Compound, Symmetry, System, measured, Functional, Result
cubic LiNi2Si, "Fm-3m, #225", element: Ni, -, "r2SCAN, harmonic", "lowest zone-center optical phonon frequency from r2SCAN (imaginary modes shown as negative) 200 cm-1; frequency of the top phonon branch at Γ at the r2SCAN level, ignoring LO-TO splitting 516 cm-1; lowest wavenumber of the cell-doubling phonons calculated with r2SCAN (negative if imaginary) 148 cm-1; largest imaginary phonon frequency (r2SCAN, given as negative, 0 if none) 0 cm-1; highest r2SCAN phonon frequency 517 cm-1; first moment of the normalized r2SCAN phonon density of states 293 cm-1"
orthorhombic Rh2YZn3, "Cmmm, #65", element: Y, -, "r2SCAN, harmonic", "lowest zone-center optical phonon frequency from r2SCAN (imaginary modes shown as negative) -24 cm-1; frequency of the top phonon branch at Γ at the r2SCAN level, ignoring LO-TO splitting 287 cm-1; lowest wavenumber of the cell-doubling phonons calculated with r2SCAN (negative if imaginary) -44 cm-1; largest imaginary phonon frequency (r2SCAN, given as negative, 0 if none) -44 cm-1; highest r2SCAN phonon frequency 311 cm-1"
rutile (titanium dioxide), -, -, "highest zone-centre phonon 24.78 THz (rutile, B2g mode, Raman scattering)", "r2SCAN, harmonic", "lowest zone-center optical phonon frequency from r2SCAN (imaginary modes shown as negative) 75 cm-1; frequency of the top phonon branch at Γ at the r2SCAN level, ignoring LO-TO splitting 811 cm-1; lowest wavenumber of the cell-doubling phonons calculated with r2SCAN (negative if imaginary) 48 cm-1; largest imaginary phonon frequency (r2SCAN, given as negative, 0 if none) -22 cm-1; highest r2SCAN phonon frequency 812 cm-1"
AcIn3, Pm-3m, -, -, "r2SCAN, harmonic", "lowest zone-center optical phonon frequency from r2SCAN (imaginary modes shown as negative) 43 cm-1; frequency of the top phonon branch at Γ at the r2SCAN level, ignoring LO-TO splitting 122 cm-1; lowest wavenumber of the cell-doubling phonons calculated with r2SCAN (negative if imaginary) -20 cm-1; largest imaginary phonon frequency (r2SCAN, given as negative, 0 if none) -20 cm-1; highest r2SCAN phonon frequency 129 cm-1"
tetragonal zirconium nitride iodide (ZrNI), "I-4m2, #119", -, -, "r2SCAN+rVV10, harmonic", "lowest zone-center optical phonon frequency from r2SCAN (imaginary modes shown as negative) 23 cm-1; frequency of the top phonon branch at Γ at the r2SCAN level, ignoring LO-TO splitting 645 cm-1; lowest wavenumber of the cell-doubling phonons calculated with r2SCAN (negative if imaginary) -28 cm-1; largest imaginary phonon frequency (r2SCAN, given as negative, 0 if none) -28 cm-1; highest r2SCAN phonon frequency 767 cm-1"
hexagonal Br6CaRa2, "P-62m, #189", -, -, "r2SCAN+rVV10, harmonic", "lowest zone-center optical phonon frequency from r2SCAN (imaginary modes shown as negative) 53 cm-1; frequency of the top phonon branch at Γ at the r2SCAN level, ignoring LO-TO splitting 150 cm-1; lowest wavenumber of the cell-doubling phonons calculated with r2SCAN (negative if imaginary) -9 cm-1; highest r2SCAN phonon frequency 189 cm-1"
tetragonal B2Be2Nb, "I4/mmm, #139", -, -, "r2SCAN, harmonic", "lowest zone-center optical phonon frequency from r2SCAN (imaginary modes shown as negative) 351 cm-1; frequency of the top phonon branch at Γ at the r2SCAN level, ignoring LO-TO splitting 820 cm-1; lowest wavenumber of the cell-doubling phonons calculated with r2SCAN (negative if imaginary) 152 cm-1; largest imaginary phonon frequency (r2SCAN, given as negative, 0 if none) 0 cm-1; highest r2SCAN phonon frequency 820 cm-1; first moment of the normalized r2SCAN phonon density of states 485 cm-1"
hexagonal beryllium polonide (BePo), "P63mc, #186", -, -, "r2SCAN, harmonic", "lowest zone-center optical phonon frequency from r2SCAN (imaginary modes shown as negative) 49 cm-1; frequency of the top phonon branch at Γ at the r2SCAN level, ignoring LO-TO splitting 467 cm-1; lowest wavenumber of the cell-doubling phonons calculated with r2SCAN (negative if imaginary) 39 cm-1; largest imaginary phonon frequency (r2SCAN, given as negative, 0 if none) 0 cm-1; phonon ω_max (r2SCAN) 485 cm-1; first moment of the normalized r2SCAN phonon density of states 247 cm-1"
NdGd(BO3)2, P21/m, -, -, "harmonic phonons (r2SCAN, with PBEsol's Born charges)", "lowest zone-center optical phonon frequency from r2SCAN (imaginary modes shown as negative) 44 cm-1; frequency of the top phonon branch at Γ at the r2SCAN level, ignoring LO-TO splitting 1409 cm-1; lowest wavenumber of the cell-doubling phonons calculated with r2SCAN (negative if imaginary) 49 cm-1; largest imaginary phonon frequency (r2SCAN, given as negative, 0 if none) 0 cm-1; highest r2SCAN phonon frequency 1417 cm-1; first moment of the normalized r2SCAN phonon density of states 497 cm-1"
tetragonal Br5Cs3I2Sn2, "I4/mmm, #139", element: Cs, -, "r2SCAN+rVV10, harmonic", "lowest zone-center optical phonon frequency from r2SCAN (imaginary modes shown as negative) 16 cm-1; frequency of the top phonon branch at Γ at the r2SCAN level, ignoring LO-TO splitting 136 cm-1; lowest wavenumber of the cell-doubling phonons calculated with r2SCAN (negative if imaginary) 6 cm-1; largest imaginary phonon frequency (r2SCAN, given as negative, 0 if none) 0 cm-1; highest r2SCAN phonon frequency 162 cm-1; first moment of the normalized r2SCAN phonon density of states 62 cm-1"
ternary skutterudite Ge3Ir2Se3, R-3, element: Ge, -, "r2SCAN+rVV10, harmonic", "lowest zone-center optical phonon frequency from r2SCAN (imaginary modes shown as negative) 74 cm-1; frequency of the top phonon branch at Γ at the r2SCAN level, ignoring LO-TO splitting 315 cm-1; lowest wavenumber of the cell-doubling phonons calculated with r2SCAN (negative if imaginary) 51 cm-1; largest imaginary phonon frequency (r2SCAN, given as negative, 0 if none) 0 cm-1; highest r2SCAN phonon frequency 315 cm-1; first moment of the normalized r2SCAN phonon density of states 185 cm-1"
monoclinic Na2O11Ti5, "C2/m, #12", element: Na, -, "r2SCAN, harmonic", "lowest zone-center optical phonon frequency from r2SCAN (imaginary modes shown as negative) 50 cm-1; frequency of the top phonon branch at Γ at the r2SCAN level, ignoring LO-TO splitting 977 cm-1; lowest wavenumber of the cell-doubling phonons calculated with r2SCAN (negative if imaginary) 32 cm-1; largest imaginary phonon frequency (r2SCAN, given as negative, 0 if none) 0 cm-1; highest r2SCAN phonon frequency 977 cm-1; first moment of the normalized r2SCAN phonon density of states 365 cm-1"
monoclinic FeNiSi2, "P21, #4", element: Ni, -, "r2SCAN, harmonic", "lowest zone-center optical phonon frequency from r2SCAN (imaginary modes shown as negative) 173 cm-1; frequency of the top phonon branch at Γ at the r2SCAN level, ignoring LO-TO splitting 459 cm-1; lowest wavenumber of the cell-doubling phonons calculated with r2SCAN (negative if imaginary) 137 cm-1; largest imaginary phonon frequency (r2SCAN, given as negative, 0 if none) 0 cm-1; highest r2SCAN phonon frequency 484 cm-1; first moment of the normalized r2SCAN phonon density of states 288 cm-1"
hexagonal Ba2Br6Ca, "P-62m, #189", -, -, "r2SCAN+rVV10, harmonic", "lowest zone-center optical phonon frequency from r2SCAN (imaginary modes shown as negative) 62 cm-1; frequency of the top phonon branch at Γ at the r2SCAN level, ignoring LO-TO splitting 154 cm-1; lowest wavenumber of the cell-doubling phonons calculated with r2SCAN (negative if imaginary) 6 cm-1; largest imaginary phonon frequency (r2SCAN, given as negative, 0 if none) 0 cm-1; highest r2SCAN phonon frequency 200 cm-1; first moment of the normalized r2SCAN phonon density of states 97 cm-1"
Ca2PbSnSe4, Cmmm, -, -, "r2SCAN+rVV10, harmonic", "lowest zone-center optical phonon frequency from r2SCAN (imaginary modes shown as negative) 48 cm-1; frequency of the top phonon branch at Γ at the r2SCAN level, ignoring LO-TO splitting 215 cm-1; lowest wavenumber of the cell-doubling phonons calculated with r2SCAN (negative if imaginary) 36 cm-1; largest imaginary phonon frequency (r2SCAN, given as negative, 0 if none) 0 cm-1; highest r2SCAN phonon frequency 215 cm-1; first moment of the normalized r2SCAN phonon density of states 117 cm-1"
tetragonal SbTeThY, "P4/mmm, #123", -, -, "r2SCAN, harmonic", "lowest zone-center optical phonon frequency from r2SCAN (imaginary modes shown as negative) 42 cm-1; frequency of the top phonon branch at Γ at the r2SCAN level, ignoring LO-TO splitting 165 cm-1; lowest wavenumber of the cell-doubling phonons calculated with r2SCAN (negative if imaginary) 28 cm-1; largest imaginary phonon frequency (r2SCAN, given as negative, 0 if none) 0 cm-1; highest r2SCAN phonon frequency 165 cm-1; first moment of the normalized r2SCAN phonon density of states 105 cm-1"
NaOH, Pbcm, -, -, "r2SCAN, harmonic", "lowest zone-center optical phonon frequency from r2SCAN (imaginary modes shown as negative) 116 cm-1; frequency of the top phonon branch at Γ at the r2SCAN level, ignoring LO-TO splitting 3730 cm-1; lowest wavenumber of the cell-doubling phonons calculated with r2SCAN (negative if imaginary) 89 cm-1; largest imaginary phonon frequency (r2SCAN, given as negative, 0 if none) 0 cm-1; highest r2SCAN phonon frequency 3744 cm-1; first moment of the normalized r2SCAN phonon density of states 715 cm-1"
tetragonal SbTe4Y, "P4mm, #99", -, -, "r2SCAN+D4, harmonic", "lowest zone-center optical phonon frequency from r2SCAN (imaginary modes shown as negative) 35 cm-1; frequency of the top phonon branch at Γ at the r2SCAN level, ignoring LO-TO splitting 180 cm-1; lowest wavenumber of the cell-doubling phonons calculated with r2SCAN (negative if imaginary) -43 cm-1; ω of the most imaginary phonon mode (vdW-corrected r2SCAN, negative, 0 if absent) -43 cm-1; highest r2SCAN phonon frequency 182 cm-1"
rhombohedral ScSe2Tl, "R-3m, #166", -, -, "r2SCAN+rVV10, harmonic", "lowest zone-center optical phonon frequency from r2SCAN (imaginary modes shown as negative) 48 cm-1; frequency of the top phonon branch at Γ at the r2SCAN level, ignoring LO-TO splitting 271 cm-1; lowest wavenumber of the cell-doubling phonons calculated with r2SCAN (negative if imaginary) 33 cm-1; largest imaginary phonon frequency (r2SCAN, given as negative, 0 if none) 0 cm-1; highest phonon frequency from r2SCAN with van der Waals corrections 296 cm-1; first moment of the normalized r2SCAN phonon density of states 125 cm-1"
AuCu3-type YSn3, Pm-3m, at: R, -, "r2SCAN, harmonic", "lowest zone-center optical phonon frequency from r2SCAN (imaginary modes shown as negative) 64 cm-1; frequency of the top phonon branch at Γ at the r2SCAN level, ignoring LO-TO splitting 147 cm-1; lowest wavenumber of the cell-doubling phonons calculated with r2SCAN (negative if imaginary) 5 cm-1; largest imaginary phonon frequency (r2SCAN, given as negative, 0 if none) 0 cm-1; highest r2SCAN phonon frequency 149 cm-1; first moment of the normalized r2SCAN phonon density of states 85 cm-1"
hexagonal NTa3Te3, "P63/m, #176", element: Te, -, "r2SCAN, harmonic", "lowest zone-center optical phonon frequency from r2SCAN (imaginary modes shown as negative) 58 cm-1; frequency of the top phonon branch at Γ at the r2SCAN level, ignoring LO-TO splitting 359 cm-1; lowest wavenumber of the cell-doubling phonons calculated with r2SCAN (negative if imaginary) 32 cm-1; largest imaginary phonon frequency (r2SCAN, given as negative, 0 if none) 0 cm-1; highest r2SCAN phonon frequency 373 cm-1; first moment of the normalized r2SCAN phonon density of states 160 cm-1"
Li2TiO3, Imm2, -, -, "r2SCAN, harmonic", "lowest zone-center optical phonon frequency from r2SCAN (imaginary modes shown as negative) 153 cm-1; frequency of the top phonon branch at Γ at the r2SCAN level, ignoring LO-TO splitting 639 cm-1; lowest wavenumber of the cell-doubling phonons calculated with r2SCAN (negative if imaginary) 68 cm-1; largest imaginary phonon frequency (r2SCAN, given as negative, 0 if none) 0 cm-1; highest r2SCAN phonon frequency 854 cm-1; first moment of the normalized r2SCAN phonon density of states 399 cm-1"
tetragonal BeRh2, "I4/mmm, #139", -, -, "r2SCAN, harmonic", "lowest zone-center optical phonon frequency from r2SCAN (imaginary modes shown as negative) 112 cm-1; frequency of the top phonon branch at Γ at the r2SCAN level, ignoring LO-TO splitting 471 cm-1; lowest wavenumber of the cell-doubling phonons calculated with r2SCAN (negative if imaginary) 103 cm-1; largest imaginary phonon frequency (r2SCAN, given as negative, 0 if none) 0 cm-1; highest r2SCAN phonon frequency 471 cm-1; first moment of the normalized r2SCAN phonon density of states 251 cm-1"
tetragonal P2RbRh2, "I4/mmm, #139", element: Rh, -, "r2SCAN, harmonic", "lowest zone-center optical phonon frequency from r2SCAN (imaginary modes shown as negative) 73 cm-1; frequency of the top phonon branch at Γ at the r2SCAN level, ignoring LO-TO splitting 393 cm-1; lowest wavenumber of the cell-doubling phonons calculated with r2SCAN (negative if imaginary) 36 cm-1; largest imaginary phonon frequency (r2SCAN, given as negative, 0 if none) 0 cm-1; highest r2SCAN phonon frequency 393 cm-1; first moment of the normalized r2SCAN phonon density of states 208 cm-1"